Calculated properties

Crystal; Space group; Functional; Remark; Energy of mixing ΔE_mix (reference states: Fr₃ScF₆ and Cs₃ScF₆, both in space group I4/m) [meV atom⁻¹]
FrCs₂ScF₆; I4/m, no. 87; PET-MAD-S 1.6 (machine-learned potential); doubtful: the cell and its end members may not have kept one structure; 12.52